Computed values

Calculations on bis(ethylcyclopentadienyl)ruthenium adsorbed on a full inhibitor layer of bis(dimethylamino)dimethylsilane (bound by SiMe2(NMe2)2 → SiC4H12N* + C2H6N*; 1.1 per nm²) on TiN (100), bare (in-plane cell area 1.78 nm²) with transition-state theory on r2SCAN+rVV10 (remark: not checked against measurements; with estimated vibrations) yield a Arrhenius activation energy of molecular desorption (250 °C) of 0.67 eV, a log10 of the prefactor of molecular desorption in s⁻¹ (250 °C) of 18.2, a log10 of the rate constant of molecular desorption in s⁻¹ (150 °C) of 10.2, a log10 of the rate constant of molecular desorption in s⁻¹ (250 °C) of 11.8 and a log10 of the rate constant of molecular desorption in s⁻¹ (350 °C) of 12.8. Calculations on an O atom (bonded to 2 In and 2 Zn; 3.57 Å from the defect) at an O vacancy holding one H (charge +1; as H on metal; the missing O was bonded to 1 In, 1 Ga and 2 Zn; nearest metals Ga at 1.9 Å, In at 2.2 Å, Zn at 2.3 Å, Zn at 2.5 Å and Zn at 3.6 Å) in a-InGaZnO4 (cooling rate 270 K/ps) with LAK on r2SCAN geometries (remark: such values missed their lab check; a learned potential made the glass; includes a lasting rearrangement of the glass) yield a quadrupole coupling C_Q of ¹⁷O of 2.72 MHz. With RPBE//rev-vdW-DF2, we obtain for the reaction SiHOC(CH3)(CHC(CH3)(O))* → acac* + SiH* on Rh(111) (acac: acetylacetonate) (remark: not checked against measurements) a reaction energy (each species adsorbed separately) of 0.29 eV. With HSE06, we obtain for a Ga atom (bonded to 6 O at 1.94 to 2.06 Å; 7.0 Å into the β-Ga2O3 from the interface) in a stack of amorphous SiO2 on β-Ga2O3(-201) (remark: one small model of the interface) an intrinsic-atomic-orbital (IAO) charge of Ga (ground state) of 1.12 e. With r2SCAN+rVV10, we obtain for the band of the antisymmetric deformation of CH3 bonded to N (4 modes per cell) at the reacting site after the step O-H* + SiMe3(NMe2) → O-SiMe2(NMe2)* + CH4 on amorphous SiO2 with 4.1 OH/nm² (1.5 nm² per periodic cell) (remark: such values missed their lab check in r2SCAN+rVV10; one small patch, and a learned potential made the glass; noisy force constants; the product may have lower forms) a harmonic wavenumber (intensity-weighted mean) of 1493 cm-1 and a harmonic wavenumber with D in place of H of 1071 cm-1. With ωB97M-V//ωB97X-D3(BJ), we obtain for the reaction Y(OH)2(g) + e⁻ → Y(OH)⁺(g) + OH⁻(g) + e⁻ (remark: not checked against measurements) a thermochemical threshold energy at 0 K of 9.33 eV. With DD-r2SCAN, we obtain for Br migration by the interstitial mechanism in zinc-blende SiGe in F-43m (an ordered alloy, path: the lowest for long-range travel, charge +1) (remark: an unconfirmed saddle; not checked against measurements) a migration barrier of 1.66 eV. With ωB97M-V/SMD//B3LYP-D4, we obtain for the aqueous cleavage of the Si-Si bond of Si(OH)-Si at a corner of a ten-atom cage cut from silicon and capped with H, as on a (111) face (a cluster model of silicon) by OH⁻ (3 further explicit waters, etchant at 1 mol/L, direct path with no adduct) (remark: this method missed its lab check; a lower path may exist) a gas-phase electronic part of the Gibbs energy barrier at 25 °C of 71.4 kJ/mol, a continuum solvation part of the Gibbs energy barrier at 25 °C of 6.6 kJ/mol, a zero-point part of the Gibbs energy barrier at 25 °C of -6.8 kJ/mol, a thermal enthalpy part of the Gibbs energy barrier at 25 °C of -4.7 kJ/mol and an entropic (-TΔS) part of the Gibbs energy barrier at 25 °C of 13.9 kJ/mol.